First-principles data

Formula; System; Method; Remark; Result
gaseous Co(mmp)2; mmp: 1-methoxy-2-methyl-2-propoxo; r²SCAN-D4//PBE0-D3(BJ); a ground state's spin is unsure; broken-symmetry doublet–quartet energy difference, E(BS doublet) − E(quartet) -3.3 kJ/mol
gaseous CoCl2(CO); -; ωB97M(2)//PBE0-D3(BJ); a ground state's spin is unsure; broken-symmetry doublet–quartet energy difference, E(BS doublet) − E(quartet) -4.5 kJ/mol
gaseous TiBr; -; PBE0-D3(BJ); -; broken-symmetry doublet–quartet energy difference, E(BS doublet) − E(quartet) 54.7 kJ/mol
gaseous WOI; -; PBE0-D3(BJ); -; energy of the broken-symmetry doublet relative to the quartet 56.3 kJ/mol
gaseous MoF3; -; r²SCAN-D4//PBE0-D3(BJ); -; broken-symmetry doublet–quartet energy difference, E(BS doublet) − E(quartet) 52.3 kJ/mol
gaseous CrCl3; -; ωB97M-V//PBE0-D3(BJ); -; broken-symmetry doublet–quartet energy difference, E(BS doublet) − E(quartet) 89.3 kJ/mol
gaseous NbBr2; -; ωB97M(2)//PBE0-D3(BJ); -; broken-symmetry doublet–quartet energy difference, E(BS doublet) − E(quartet) 59.1 kJ/mol
gaseous MoI3; -; r²SCAN-D4//PBE0-D3(BJ); -; broken-symmetry doublet–quartet energy difference, E(BS doublet) − E(quartet) 53.2 kJ/mol
gaseous RuI; -; ωB97M(2)//PBE0-D3(BJ); spin-orbit coupling is treated only roughly; broken-symmetry doublet–quartet energy difference, E(BS doublet) − E(quartet) 68.3 kJ/mol
gaseous CrBr3; -; ωB97M(2)//PBE0-D3(BJ); -; broken-symmetry doublet–quartet energy difference, E(BS doublet) − E(quartet) 82.1 kJ/mol